DFT results

compound  symmetry  method  remark  result
HgSrCs2Cl6  Fm-3m, No. 225  HSE06  -  calculated density 3.789 g/cm³; mean nearest-neighbour (NN) spacing 2.936 Å; a-axis length 11.04 Å; mean bond length between the Hg site and its 6 nearest neighbours 2.672 Å
ZrHf2SeS5  Cm, No. 8  r2SCAN  -  calculated density 5.417 g/cm³; mean nearest-neighbour (NN) spacing 2.542 Å; a-axis length 18.92 Å; b 3.709 Å; cell length c 6.009 Å; conventional unit cell angle β 91.77 °
Cd3STeSe  Cm, No. 8  PBEsol  -  calculated density 5.530 g/cm³; mean nearest-neighbour (NN) spacing 2.607 Å; a-axis length 22.52 Å; b 4.343 Å; cell length c 7.489 Å; conventional unit cell angle β 109.2 °
AlIn7P8  F-43m, No. 216  r2SCAN  -  calculated density 4.470 g/cm³; mean nearest-neighbour (NN) spacing 2.500 Å; a-axis length 11.70 Å; mean bond length between the P site and its 4 nearest neighbours 2.535 Å
W2Nb2SSe7  P3m1  r2SCAN+rVV10  -  calculated density 7.454 g/cm³; mean nearest-neighbour (NN) spacing 2.543 Å; a-axis length 3.365 Å; cell length c 25.86 Å; mean bond length between the Nb site and its 6 nearest neighbours 2.555 Å
RbLiS  P42/mmc, No. 131  HSE06  -  calculated density 2.272 g/cm³; mean nearest-neighbour (NN) spacing 3.091 Å; a-axis length 5.072 Å; cell length c 7.071 Å; mean bond length between the Li site and its 4 nearest neighbours 3.091 Å
PdZrGeSi  Pmn21, No. 31  r2SCAN  -  calculated density 7.466 g/cm³; mean nearest-neighbour (NN) spacing 2.567 Å; a-axis length 3.987 Å; b 6.144 Å; cell length c 5.418 Å; mean bond length between the Pd site and its 7 nearest neighbours 2.652 Å
Co4MnGd  F-43m, No. 216  PBEsol  not the ground state  calculated density 9.246 g/cm³; mean nearest-neighbour (NN) spacing 2.549 Å; a-axis length 6.852 Å; mean bond length between the Gd site and its 16 nearest neighbours 2.874 Å